Calculated properties

ωB97X-D3(BJ) gives the gas-phase oxidative addition Mo(EtCp)2 + HCl → MoH(EtCp)2Cl a Cl-H distance (broken bond, in the product) of 2.68 Å, a Cl-H Mayer bond order (broken bond, in the product) of 0.00, a Mo-Cl distance (new bond in the product) of 2.46 Å, a Mo-Cl Mayer bond order (new bond in the product) of 0.81, a Mo-H distance (new bond in the product) of 1.65 Å and a Mo-H Mayer bond order (new bond in the product) of 0.83.